Calculated properties

r2SCAN shifted to the HSE06 gap + SOC gives hexagonal FrScPo₂ (space group P6₃/mmc) a n⊥c (λ = 589 nm) of 2.97 and a refractive index at 589 nm for light polarized along c of 2.89.